Computed values

wolframite-type MnMoO4 [P2/c, monoclinic]; DFT (r2SCAN) (remark: not the ground state); ⟨dNN⟩ (Mn site, 6-fold coordination) 2.133 Å
CrMn2Te6 [C2/m, monoclinic]; r2SCAN+rVV10; ⟨dNN⟩ (Mn site, 6-fold coordination) 2.711 Å
MgMn2O3 [C2/m, monoclinic]; DFT (r2SCAN); ⟨dNN⟩ (Mn site, 6-fold coordination) 2.213 Å
Mn2NiS4 [C2/m, monoclinic]; DFT (PBEsol) (remark: not the ground state); ⟨dNN⟩ (Mn site, 6-fold coordination) 2.287 Å